{"compound": "rhombohedral Zn4HgSTe4", "space_group": "R3m, #160", "system": "-0.5% uniaxial strain along [1-100]", "method": "r²SCAN", "remark": "without LO-TO splitting", "highest optical phonon frequency at Γ [1/cm]": 306}